Ge dangling bond bonded to two O atoms and one Ge atom near the interface between GeO2 and Ge(001) in model 2, 1.1 Å into the amorphous GeO2 from interface 1, total charge 0, reaction: Ge• + HF → Ge-F + H by HISS (remark: one path at one site in one model; a route with other bond changes is lower; an end point may not be fully relaxed; more than one step, with one saddle converged; not checked against measurements) -> E_TS relative to neutral DB + HF(g) 1.85 eV
SiO2 on Si0.75Ge0.25(001) strained to the silicon lattice, Si dangling bond (backed by two Si and one Ge, a model of the Pb1 centre) near the interface, 1.0 Å into the Si0.75Ge0.25 from interface 1, total charge 0, reaction: Si• + HF → Si-F + H by LC-ωPBE (remark: one path at one site in one model; a route with other bond changes is lower; an end point may not be fully relaxed; more than one step, with one saddle converged; not checked against measurements) -> E_TS relative to neutral DB + HF(g) 2.14 eV
Si dangling bond back-bonded to three O atoms near the interface of SiO2 on the polar (0001) and (000-1) faces of 4H-SiC, 4.6 Å into the amorphous SiO2 from interface 1, the Si face, (0001), of 4H-SiC against SiO2, total charge 0, reaction: Si• + HF → Si-F + H by r2SCAN+rVV10 (remark: one path at one site in one model; the released atom ends up bonded, not free; an end point may not be fully relaxed; more than one step, with one saddle converged; not checked against measurements) -> E_TS relative to neutral DB + HF(g) 0.47 eV
Si dangling bond back-bonded to two Si and one O near the HfO2/Si(001) interface, 0.4 Å into the Si from interface 1, the upper (001) face of Si against HfO2, total charge 0, reaction: Si• + HF → Si-F + H by LC-ωPBE (remark: one path at one site in one model; the released atom ends up bonded, not free; an end point may not be fully relaxed; more than one step, with one saddle converged; not checked against measurements) -> E_TS relative to neutral DB + HF(g) 0.35 eV
unsaturated Ga bond with As_2O back-bonds near the interface of Al2O3 on cation-terminated In0.5Ga0.5As(001), 0.5 Å into the In0.5Ga0.5As from interface 2, the lower cation-terminated (001) face of In0.5Ga0.5As against Al2O3, total charge 0, reaction: among the atoms of Ga• + HF, a step that breaks In-As, In-F, Al-O and O-H and forms Ga-F, In-H and Al-F by LC-ωPBE (remark: one path at one site in one model; a more direct path may be much lower; not checked against measurements) -> E_TS relative to neutral DB + HF(g) 0.16 eV
Si dangling bond backed by two O and one Si near the SiO2/Si(110) interface, 1.4 Å into the amorphous SiO2 from interface 1, total charge 0, reaction: Si• + HF → Si-F + H by RPBE (remark: one path at one site in one model; the released atom ends up bonded, not free; more than one step, with one saddle converged; not checked against measurements) -> E_TS relative to neutral DB + HF(g) 0.46 eV
Si dangling bond backed by two Si and one Ge near the interface of the HfO2/SiO2 stack on Si0.75Ge0.25(001) strained to Si, 0.4 Å into the Si0.75Ge0.25 from interface 1, the upper (001) face of Si0.75Ge0.25 against SiO2, total charge 0, reaction: among the atoms of Si• + HF, a step that breaks Ge-Si, Hf-F and O-H and forms Si-F and Si-H by r2SCAN+rVV10 (remark: one path at one site in one model; a more direct path may be much lower; not checked against measurements) -> E_TS relative to neutral DB + HF(g) 0.82 eV
Si DB backed by three C atoms near the 4H-SiC(0001)/Al2O3 interface, 0.8 Å into the 4H-SiC from interface 1, the Si face, (0001), of 4H-SiC against Al2O3, total charge 0, reaction: Si• + HF → Si-F + H by r2SCAN+rVV10 (remark: one path at one site in one model; a route with other bond changes is lower; not checked against measurements) -> E_TS relative to neutral DB + HF(g) 0.26 eV
Si dangling bond back-bonded to three Si atoms near the HfSiO4/Si(001) interface, 0.6 Å into the Si from interface 1, the upper (001) face of Si against HfSiO4, total charge 0, reaction: Si• + HF → Si-F + H by r²SCAN (remark: one path at one site in one model; the released atom ends up bonded, not free; more than one step, with one saddle converged; not checked against measurements) -> E_TS relative to neutral DB + HF(g) 0.72 eV
As dangling bond (back-bonded to two Ga) near the Al2O3/As-terminated GaAs(001) interface, 0.7 Å into the GaAs from interface 1, the upper As-terminated (001) face of GaAs against Al2O3, total charge 0, reaction: among the atoms of As• + HF, a step that breaks As-As, O-Al and F-H and forms As-H, As-As and Al-F by RPBE (remark: one path at one site in one model; a more direct path may be much lower; may include a change elsewhere in the stack; not checked against measurements) -> E_TS relative to neutral DB + HF(g) 0.55 eV